First-principles data

## C49 TiSi2 (Cmcm), neutral V_Si (8-fold site), 30-atom cell, Ti-rich
PBEsol results
formation energy: 0.5 eV